DFT results

formula  space group  theory  result
KNaReH9  Pnma  r²SCAN  conduction-band effective mass 3.10 m0
La2CuAu3Si4  P-4m2  r²SCAN  reflectivity (450 nm) 52 %; reflectivity (550 nm) 51 %; reflectivity (633 nm) 48 %; reflectivity (650 nm) 48 %
Ca4Al6PoO12  I-43m  r²SCAN  occupation n_3p per Al atom 0.7; mean energy of the filled aluminum 3p states measured from the valence band edge -4.15 eV; occupation n_6p per Po atom 5.3; mean energy of the filled polonium 6p states measured from the valence band edge -0.09 eV; occupation n_2p per O atom 5.3; mean energy of the filled oxygen 2p states measured from the valence band edge -3.25 eV
Sc2MgRh2  P4/mbm  r²SCAN  plasma frequency ωp 3.83 eV; Fermi-surface rms average of vF 5.50 ×10⁵ m/s; bulk resistivity × electron mean free path 19.9 ×10⁻¹⁶ Ω m²; minimum unscreened plasma frequency 3.72 eV; plasma frequency along the direction where it is highest 4.04 eV; resistivity–mean free path product along the best axis 18.3 ×10⁻¹⁶ Ω m²
Nb2MoGa2  P4/mbm  r²SCAN  size of the Mo NMR quadrupolar coupling CQ 1.66 MHz; highest zero-field quadrupole resonance frequency of the Mo nuclei 0.497 MHz; electric field gradient Vzz at Ga -2.92 ×10²¹ V/m²; Ga quadrupolar asymmetry parameter ηQ 0.09; size of the Ga NMR quadrupolar coupling CQ 12.1 MHz; highest zero-field quadrupole resonance frequency of the Ga nuclei 6.04 MHz
CoRh3Al4  P4/mmm  r²SCAN  saturation magnetic polarisation Js 0.058 T; spin polarisation at the Fermi level 24 %
Ti4MnAl3  P4/mmm  r²SCAN  avg. Im ε_inter for λ from 800 to 2500 nm 37
SrCd2P2  P-3m1  r²SCAN  shortest Cd–P distance 2.64 angstrom; shortest Sr–P distance 3.13 angstrom
Cs3VBr7  P4/mbm  r2SCAN+U+rVV10  volume 36.3 Å³ per atom
RbPd2F5  Imma  r²SCAN  slope of Eg versus pressure -15.4 meV/GPa; calculated band gap volume deformation potential 0.58 eV; calculated derivative of the smallest direct gap with respect to ln V 1.07 eV; normalized volume derivative of the magnetic moment, (V/M)(dM/dV) 0.00; bulk modulus 37.4 GPa
Rh3InPbS2  R-3m  r²SCAN  electric field gradient Vzz at Rh 1.61 ×10²¹ V/m²; Rh quadrupolar asymmetry parameter ηQ 0.38; electric field gradient Vzz at In 23.0 ×10²¹ V/m²; In quadrupolar asymmetry parameter ηQ 0.00; size of the In NMR quadrupolar coupling CQ 430 MHz; highest zero-field quadrupole resonance frequency of the In nuclei 71.6 MHz
Sr4Bi2S  I4/mmm  r2SCAN shifted to the HSE06 gap+SOC  long-wavelength refractive index 3.19; ε∞ 10.2; RI at 589 nm 3.32; birefringence Δn at long wavelengths 0.216; double refraction for 589 nm light 0.003; direct absorption onset at α = 1 μm⁻¹ 0.74 eV
MnCo2  Cmmm  r²SCAN  D(EF) 0.24 per eV per atom
MnHCO3  P21/c  r2SCAN+U+rVV10  shortest H–O distance 0.97 angstrom; shortest C–O distance 1.25 angstrom; shortest Mn–O distance 2.09 angstrom
Zn2NBr  Pna21  r²SCAN  electron effective mass along [010] 0.24 m0; me* along c 0.24 m0; electron effective mass me* along the a direction 0.26 m0
RbTlHfSe3  P21/m  r2SCAN+rVV10  ΔEf -1.30 eV/atom